Compound & Symmetry & Theory & Remark & Calculated band gap [eV] \\
\hline
FeRh2Pt8 & C2/m & HSE & - & 0.0 \\
RbAcMo$_2$O$_7$ & P4/mmm, no. 123 & r2SCAN+U & - & 1.5 \\
Sc$_2$Fe$_5$C$_4$ & Fmmm, no. 69 & HSE & - & 0.0 \\
W4Ni2C & Fd-3m & r²SCAN & - & 0.0 \\
SrBe$_6$ON$_4$ & C2/c, no. 15 & r²SCAN & - & 3.8 \\
Tl(H$_2$)(SeH) & P2$_1$/c, no. 14 & HSE & - & 2.8 \\
Pd4CuBi & C2/m & r²SCAN & - & 0.0 \\
Cs$_2$NaCu$_2$Cl$_6$ & C2/m, no. 12 & HSE & - & 0.1 \\
Cs2Pr2ZrSe6 & C2/m & HSE & 4f levels left out & 2.3 \\
Ra2BiAmO6 & C2/m & HSE & - & 1.4 \\
AcRuO$_4$Br & C2/m, no. 12 & r²SCAN & - & 1.0 \\
PuOsB$_4$ & Cmmm, no. 65 & r²SCAN & - & 0.0 \\
C$_8$H$_8$EuNO$_9$ & P-1, no. 2 & HSE & - & 2.7 \\
Na$_6$TlBr$_8$ & Fm-3m, no. 225 & HSE & - & 0.5 \\
Sc$_2$Te & Immm, no. 71 & HSE & - & 0.0 \\
Ni$_3$InAs & Pmmn, no. 59 & HSE & - & 0.0 \\